{"formula": "strontium copper chromium oxide SrCuCr2O8", "sg": "P-1, no. 2", "xc": "r2SCAN", "rms displacement along one axis at 0 K (Sr) [Å]": 0.052, "rms displacement along one axis at 0 K (Cu) [Å]": 0.044, "rms displacement along one axis at 0 K (Cr) [Å]": 0.040, "rms displacement along one axis at 0 K (O) [Å]": 0.064}